First-principles data

Task: estimate the r²SCAN result for Cs2TeO2F4 (I4/mmm).
Answer: calculated band gap 3.96 eV

Task: estimate the r²SCAN+rVV10 result for WSnTe4 (Cm).
Answer: mean distance from the Sn site to its 8 nearest neighbours 3.057 Å

Task: estimate the PBEsol result for C$_6$H$_{11}$I$_3$N$_2$O (P2$_1$/c) (under 2 GPa pressure) (remark: without LO-TO splitting).
Answer: top optical phonon 3435 cm-1

Task: estimate the PBEsol result for WFeB$_2$ (Pnma) (uniaxial strain ∥ [001]: -1%).
Answer: density of states within about 0.4 eV of the Fermi level 0.453 states/eV per atom, energy relative to the unstrained cell 0.953 meV/atom and uniaxial stress, positive in tension -3.529 GPa

Q: What does r²SCAN+SOC give for Cs$_2$CrBr$_6$ (Fm-3m) (uniaxial strain ∥ [110]: +3%)?
A: The density of states within about 0.2 eV of the Fermi level is 1.403 states/eV per atom, the largest spin moment on one atom is 2.913 μB and the largest orbital moment on one atom, in size is 0.047 μB.

Task: estimate the r²SCAN result for NbRh (P4/mmm).
Answer: elastic constant C13 179.4 GPa, elastic constant C33 390.5 GPa, elastic constant C44 107.7 GPa, Poisson's ratio (Hill average) 0.346, longitudinal speed of sound in a polycrystal 5.774 km/s and transverse speed of sound in a polycrystal 2.804 km/s

Task: estimate the r²SCAN-L result for Nb$_3$Sn$_2$ (P4/mbm).
Answer: density of states within about 0.2 eV of the Fermi level 0.736 states/eV per atom

Task: estimate the HSE06 result for Ba$_3$Zn$_2$Sn$_4$ (C2/m) ((001) plane strained biaxially by +2%).
Answer: density of states within about 0.2 eV of the Fermi level 0.165 states/eV per atom, energy relative to the unstrained cell 6.786 meV/atom and mean in-plane stress, positive in tension 1.619 GPa